First-principles data

AgK$_3$O$_2$ in R$\bar{3}$c | HSE | calculated E$_g$: 3.6 eV
ordered Na$_{0.5}$Li$_{0.5}$BaF$_3$ in Fm$\bar{3}$m | HSE | calculated direct gap E$_g$^dir: 8.48 eV
CoRb$_3$O$_3$Br in P6$_3$/m | r2SCAN+U (remark: the magnetic order is undecided) | magnetization M: 0.1 Bohr magnetons per atom
KCuF4 in Immm | r²SCAN | mass per unit volume: 3.19 g cm⁻³ | E$_{coh}$ per atom: 3.56 eV atom⁻¹